Simulation summary

a-InGaZnO4, Ga atom (bonded to 4 O; 3.37 Å from the defect) at an O vacancy holding one H (charge +1; as H on metal; the missing O was bonded to 1 In, 2 Ga and 1 Zn; nearest metals Zn at 2.0 Å, Ga at 2.2 Å, In at 2.3 Å, Zn at 3.3 Å and Ga at 3.4 Å) | LAK on r2SCAN geometries (remark: such values missed their lab check; a learned potential made the glass; includes a lasting rearrangement of the glass) | NQCC C_Q for Ga-71 21.9 MHz